| formula | case | theory | remark | C_Q(⁷¹Ga) [MHz] | EFG tensor asymmetry |
|---|---|---|---|---|---|
| a-InGaZnO$_{4}$ (cooling rate 270 K/ps) | Ga atom (bonded to 4 O at 1.83 to 1.88 Å), pristine, quenched model 2 | DFT (r2SCAN) | such values missed their lab check; a learned potential made the glass | -9.1 | 0.70 |